Computed values

With DFT (r2SCAN), we obtain for a Si vacancy with added 4 H near the interface of SiO2 on 4H-SiC(11-20) (2.3 Å into the 4H-SiC from interface 1) (remark: one site in one model; this method missed its lab check) a C–H bond length in charge state 0 of 1.078 Å, a ν̃_harm(C-H), charge state 0 of 3222 1/cm, an anharmonic C–H stretching frequency, charge state 0 of 3111 1/cm, a harmonic ν(C-D) at q = 0 of 2365 1/cm and an anharmonic ν(C-D), q = 0 of 2305 1/cm.